Computed values

SrNi2(AsO4)2 [R-3]
functional: r²SCAN+U
swelling on filling with Li: 3.4 %
mean voltage on filling with Li: 1.53 V
energy above rivals once filled with Li: 184 meV per atom
mean binding energy of Li in the voids: 1.53 eV

zircon-type GdVO4
functional: r²SCAN+U
swelling on filling with Li: 4.7 %
mean voltage on filling with Li: 1.55 V
energy above rivals once filled with Li: 69 meV per atom
Li atoms taken up per formula unit: 1
mean binding energy of Li in the voids: 1.55 eV

Ni2V4O9 [Cc]
functional: r²SCAN+U
swelling on filling with Li: 3.1 %
mean voltage on filling with Li: 1.98 V
energy above rivals once filled with Li: 64 meV per atom
Li atoms taken up per formula unit: 1
mean binding energy of Li in the voids: 1.98 eV

CaV4O9 [P4/n]
functional: r²SCAN
swelling on filling with Li: 12.6 %
mean voltage on filling with Li: 1.26 V
mean binding energy of Li in the voids: 1.26 eV
Li atoms taken up per formula unit: 4
energy above rivals once filled with Li: 209 meV per atom